1. Y3ThP4 in Cmmm, #65: r²SCAN daylight through a 10 nm film 45 %, width of hyperbolic range 0.00 eV, mean interband ε2 from 800 to 2500 nm 0.70
2. SrCa2LaS4 in P2/m, #10: r²SCAN daylight through a 10 nm film 93 %, width of hyperbolic range 0.00 eV, mean interband ε2 from 800 to 2500 nm 0.63
3. Gd6C3Cl5 in C2/m, #12: r²SCAN daylight through a 10 nm film 65 %, width of hyperbolic range 0.52 eV, mean interband ε2 from 800 to 2500 nm 5.4
4. BaSr2Ag2 in P4/mbm: r²SCAN daylight through a 10 nm film 41 %, width of hyperbolic range 0.00 eV, mean interband ε2 from 800 to 2500 nm 32